## Mg₂ZnCdS₄ [I4̄]
HSE06+BSE results
refractive index at 589 nm including excitonic effects: 2.410

## AlB₄N₅ [Imm2], P = 12 GPa
HSE06+BSE results
refractive index at 589 nm including excitonic effects: 2.146

## Ga₂AlN₃ [I4̄m2], P = 7.5 GPa
G0W0+BSE results
refractive index at 589 nm including excitonic effects: 2.241

## AgBO₂ [C2/m]
G0W0+BSE results
refractive index at 589 nm including excitonic effects: 1.944